First-principles data

| Formula | System | Method | Remark | Result |
|---|---|---|---|---|
| decomposition of surface-bound PtF6 to surface-bound PtF5 and F on Si-terminated PtSi(011) (b < a < c) bearing an Cl precoverage of 5.7 per nm² | supercell area of 1.58 nm² | optB88-vdW//rev-vdW-DF2 | the same calculation in rev-vdW-DF2 missed its lab check on clean surfaces' barriers; the surface itself rearranges; the layer rearranges into a higher form than its reference, and a lower one may exist; an adsorbed state may be short-lived; no saddle, as the path falls straight to the products; further bonds break past the saddle | E_max(proposed path) − E(adsorbed reactant) 0.00 eV |
| the reaction Al(CH3CH(CH2)CH3)(CH3)* → Al(CH3CH(CH2)CH3)* + CH3* on Al-terminated D023-ZrAl3(110) | - | rev-vdW-DF2 | this method missed its lab check; no saddle, as the path falls straight to the products; the top lies below the separated reactants or products | E_max(proposed path) − E(adsorbed reactant) -0.02 eV |
| the reaction MoO2(acac)2* → MoO2(acac)* + acac* on Mo(111) | acac: acetylacetonate | optB88-vdW//rev-vdW-DF2 | the same calculation in rev-vdW-DF2 missed its lab check; no saddle, as the path falls straight to the products | E_max(proposed path) − E(adsorbed reactant) 0.17 eV |
| reaction AlH2(Cp)* → AlH2* + (Cp)* on Al-terminated Ni2Al3(10-11) | - | RPBE//rev-vdW-DF2 | an adsorbate's ring lies on the surface, and has nearly left its metal; an earlier saddle may be higher; no saddle was found on the path | E_max(proposed path) − E(adsorbed reactant) 0.01 eV |
| reaction Ru(dmbd)(CO)3* → Ru(dmbd)(CO)2* + CO* on Ru(10-15) precovered with 5.9 NH per nm² | 1.69 nm² cell, dmbd: 2,3-dimethylbutadiene | rev-vdW-DF2 | this method missed its lab check on clean surfaces' barriers; the layer rearranges into a higher form than its reference, and a lower one may exist; an adsorbed state may be short-lived; the barrier may be far too high, as the path may not begin at the reactant's lowest pose; the search may have missed a lower arrangement of the layer; the barrier may be far too high, as the top wasn't joined to the reactant; no saddle, as the path falls straight to the products | E_max(proposed path) − E(adsorbed reactant) 0.56 eV |
| reaction W(CH3C(CH2)(CH3)N)((CH3)3CN)(N(CH3)2)2* → W((CH3)3CN)(N(CH3)2)2* + CH3C(CH2)(CH3)N* on W(110) | - | r2SCAN+rVV10//rev-vdW-DF2 | the same calculation in rev-vdW-DF2 missed its lab check; the barrier may be far too high, as the top wasn't joined to the reactant; no saddle, as the path falls straight to the products | E_max(proposed path) − E(adsorbed reactant) 0.57 eV |
| elementary step Mo(N(CH3)2)4(NH3)* → Mo(N(CH3)2)4* + NH3* on the Mo/N-terminated β-Mo2N(001) surface | - | optB88-vdW//rev-vdW-DF2 | the same calculation in rev-vdW-DF2 missed its lab check; the barrier may be far too high, as the path may not begin at the reactant's lowest pose; no saddle, as the path falls straight to the products; further bonds break past the saddle | E_max(proposed path) − E(adsorbed reactant) 0.28 eV |
| the reaction AlH(CH3)2* → Al(CH3)2* + H* on Al/Ir-terminated IrAl(110) precovered with 2.9 PF3 per nm² | 1.02 nm² cell | RPBE//rev-vdW-DF2 | a bond is so stretched that an adsorbate may be little more than its pieces; no saddle, as the path falls straight to the products | E_max(proposed path) − E(adsorbed reactant) 0.29 eV; proposed-path peak energy vs. separately adsorbed products 0.52 eV |
| reaction Ni(CH2CHCH2)(Cp)* → Ni(Cp)* + CH2CHCH2* on Ni/Si-terminated NiSi(111) precovered with 7.8 Ni per nm² | supercell area of 1.16 nm² | RPBE//rev-vdW-DF2 | an adsorbed state may be short-lived; the barrier may be far too high, as the top wasn't joined to the reactant; a lower path, on which other bonds change too, may exist; no saddle, as the path falls straight to the products; the top lies below the separated reactants or products | E_max(proposed path) − E(adsorbed reactant) -0.02 eV |
| Ta(NH2)(HF)F4* → Ta(NH2)F4* + HF* on the N-terminated ε-TaN(10-11) surface | - | optB88-vdW//rev-vdW-DF2 | the same calculation in rev-vdW-DF2 missed its lab check; freeing the products takes more than this barrier; no saddle was found on the path; a reactant or product has no intact minimum | E_max(proposed path) − E(adsorbed reactant) 0.02 eV |
| the reaction AlH* → Al* + H* on Pt(111) | - | RPBE//rev-vdW-DF2 | no saddle, as the path falls straight to the products | E_max(proposed path) − E(adsorbed reactant) 0.38 eV |
| the reaction IrCp(CO)2* → Ir(CO)2* + (Cp)* on Ir(211) precovered with 7.7 O per nm² | 1.82 nm² cell | optB88-vdW//rev-vdW-DF2 | the same calculation in rev-vdW-DF2 missed its lab check on clean surfaces' barriers; an adsorbed state may be short-lived; the barrier may be too high, as the path starts above the reactants' lowest state; no saddle was found on the path | E_max(proposed path) − E(adsorbed reactant) 0.36 eV |
| cleavage of SiH2Cl2* into SiH2Cl* + Cl* on a TaSi2(10-12) slab terminated by Si and pre-covered by 7.9 CH3 per nm² | supercell area of 1.53 nm² | rev-vdW-DF2 | this method missed its lab check on clean surfaces' barriers; the surface itself rearranges; an adsorbed state may be short-lived; it may split as it lands; the layer has a lower arrangement that the search missed; the layer rearranges into a higher form than its reference, and a lower one may exist; the barrier may be far too high, as the top wasn't joined to the reactant; no saddle, as the path falls straight to the products; further bonds break past the saddle | E_max(proposed path) − E(adsorbed reactant) 2.18 eV |